N4TiV3 in Pm-3m, cubic was studied in PBEsol+DMFT, where its largest lasting moment of a d shell in the paramagnet equals 0.619 μB, its largest instantaneous moment of a d shell equals 1.844 μB and its mass enhancement of the quasiparticles equals 1.771.
Within MGGAC, As substituting for Sn in SrIr2SnSb in P4/nmm (25% As) is found to have a density of states within about 0.4 eV of the Fermi level of 0.514 states/eV per atom.
Within r2SCAN meta-GGA, CoFeNi2 in P-3m1, trigonal is found to have a density of states within about 0.2 eV of the Fermi level of 0.884 states/eV per atom, a mean Fermi velocity of 3.349 10⁵ m/s, a spin polarisation near the Fermi level of -70.18 % and a largest spin moment on one atom of 2.790 μB.
Within MACE-MPA-0 (machine-learned potential), Ni substituting for Zn in wurtzite ZnTe in P63mc (1 in 18) is found to have a substitution energy of 1.37 eV.
Within r2SCAN meta-GGA, a Co_Mo center (site 1 of 2) in β′-MoO3 (on 1 of 8 sublattice sites) (remark: doubtful) is found to have a substitution energy of 8.13 eV.
A N_O center (site 2 of 2) in AsCuO4 in C2/c, monoclinic (3.12% N substitution) was studied in HSE06 hybrid DFT, where its computed widest gap near the Fermi level equals 2.413 eV, its computed gap between filled and empty levels equals 2.413 eV, its net spin moment of the cell equals 1 μB and its largest spin moment on one atom equals 0.825 μB.
A Hg_Cd center in Cd2MgO4Zn in C2/m, monoclinic (on 1 of 8 sublattice sites) was studied in r²SCAN+D3(BJ)-ATM, where its substitution energy equals 2.19 eV.
Within HSE06 hybrid DFT, a (100)-cut slab of AlCaGa2Mg (around 11 angstroms thick, outermost aluminum swapped out for tin) is found to have a work function of 3.99 eV.
Within DFT (PBEsol), a V_Ag^{0} center in AgMg4Pd2Rh in R-3m, rhombohedral (simulation box of 32 atoms) is found to have a density of states within about 0.4 eV of the Fermi level of 0.403 states/eV per atom.
An atomically thin sheet of GeTe in R-3m, rhombohedral (N = 4 layers) was studied in DFT-LDA, where its computed band gap equals 0.00 eV. When bulk GeTe (R3m) is measured, the optical gap is 0.5 eV.
Hg2SSe2Sn4Te3 in Pm, monoclinic was studied in PBE0-1/3, where its computed band gap equals 1.82 eV.
A V_Mn^{0} center in Mn2Na3O6Sb in C2/m, monoclinic (simulation box of 48 atoms) was studied in r2SCAN meta-GGA, where its net spin moment of the cell equals 3 μB and its largest spin moment on one atom equals 4.379 μB.
Within PET-OMat-S (machine-learned potential), Al10Co2NbTi in I4/mmm, tetragonal is found to have an energy of formation of -0.41 eV/atom.
Within HSE06 hybrid DFT, the Fe4NbPt5(1 1 0) surface in P4/mmm, tetragonal (slab thickness = 7.7 Å) is found to have a net moment of 1.40 μB/atom.
Within r²SCAN+rVV10, a neutral Fe-on-Ti antisite in Ti2FeRh5B2 in P4/mbm (40-atom cell, from the pure elements) (remark: doubtful: it includes the strain energy of another functional's geometry) is found to have a defect formation energy of 1.75 eV.
Within DFT (PBEsol), C2CuNa in P4/mmm, tetragonal is found to have a computed smallest direct gap of 0.922 eV.
A neutral O vacancy in SrTiO3 in R-3c (40-atom cell) was studied in r2SCAN meta-GGA (remark: doubtful: the moment doesn't fit the electron count, so bands are partly filled on this k-mesh), where its net spin moment of the cell equals 1.285 μB and its largest spin moment on one atom equals 0.166 μB.
A Se_S center (next to 6 Y) in S3SrY2 in P-3m1, trigonal (on 1 of 12 sublattice sites) was studied in r2SCAN meta-GGA, where its substitution energy equals 0.61 eV.
Within LAK, Zr10Ga3Sb3 in P-62m is found to have a density of states within about 0.4 eV of the Fermi level of 0.533 states/eV per atom.
Within MVS, the (100) surface of Ta2Mo9 in P-1 (15.5 Å film) is found to have a density of states within about 0.2 eV of the Fermi level of 0.720 states/eV per atom.
Within HSE06 hybrid DFT, Na4In4As3P in P1 is found to have a shear modulus (Hill average) of 15.24 GPa, a Young's modulus (Hill average) of 39.44 GPa, an energy of mixing from NaInP and NaInAs in the C2/m structure of 1.141 meV/atom, a Poisson's ratio (Hill average) of 0.294, a longitudinal speed of sound in a polycrystal of 3.530 km/s and a transverse speed of sound in a polycrystal of 1.906 km/s.
Within TM, a Mo_Ti center in ilmenite-type NiO3Ti (on 1 of 8 sublattice sites) (remark: not the ground state; doubtful) is found to have a net spin moment of the cell of 14 μB and a largest spin moment on one atom of 1.593 μB.
An atomically thin sheet of In2Po5 in C2/m, monoclinic (N = 2 layers) was studied in r²SCAN+D4, where its mean electron mass equals 0.20 m_e.
An Ag_W center in hP12-B2W in P6_3/mmc, hexagonal (on 1 of 16 sublattice sites) was studied in HSE06 hybrid DFT, where its substitution energy equals 3.88 eV.
A Ca_Pd center in Pd (on 1 of 27 sublattice sites) was studied in r2SCAN meta-GGA, where its lattice constant a equals 3.930 Å, its mean distance from the doped site to its 12 nearest neighbours equals 2.800 Å and its change in volume per atom equals 1.816 %.
Cu2LaP2 in P-3m1, trigonal was studied in HISS, where its computed band gap equals 0.00 eV.
Ga5N2P2Sb in R3m was studied in r2SCAN meta-GGA (remark: doubtful), where its density of states within about 0.2 eV of the Fermi level equals 0.160 states/eV per atom.
Within r2SCAN meta-GGA, a neutral V vacancy in HfV2WO10 in P4 (28-atom cell) is found to have a net spin moment of the cell of 1 μB and a largest spin moment on one atom of 0.192 μB.
Within rev-vdW-DF2, the Au2In2Sn(10-10) surface in P-3m1, trigonal (slab thickness = 11.9 Å) (remark: doubtful: it includes the strain energy of another functional's geometry) is found to have a surface energy of 0.86 J/m2.
GaNi4Zr in F-43m, cubic was studied in MS0, where its density of states within about 0.4 eV of the Fermi level equals 0.718 states/eV per atom.
A (001)-cut slab of ordered Mg2In2.5Ga0.5 (≈14-Å-thick layer with the outermost In substituted by Hg, indices in the ordered crystal's lattice basis) was studied in DFT (PBEsol), where its work function equals 3.93 eV.
the Al7Ca3Cu2(1 0 0) surface in C2/m, monoclinic (slab thickness = 9.0 Å) was studied in SG4, where its density of states within about 0.2 eV of the Fermi level equals 0.473 states/eV per atom.